Rb2PdF5 (P4/mmm), O substituting for F (6-fold site), 1 in 20 | PBEsol | substitution energy 1.98 eV
IrO$_{4}$Ti(010) surface (Pmn2$_{1}$), 9.1 Å thick film | OFR2 (remark: doubtful: the average over energy may be far from the value at the Fermi level itself, and can even change the other way) | density of states within about 0.2 eV of the Fermi level 0.412 states/eV per atom
KAt (potassium astatide) (Fm$\bar{3}$m), (110)-oriented surface, 12.7 Å thick film | r²SCAN+D3(BJ)-ATM | electron affinity 1.89 eV
AgCu$_{6}$In (P$\bar{6}$m2), point defect $\mathrm{Pd_{Cu}}$ (site 1 of 2), 1 of 18 replaced | r²SCAN | density of states within about 0.4 eV of the Fermi level 0.268 states/eV per atom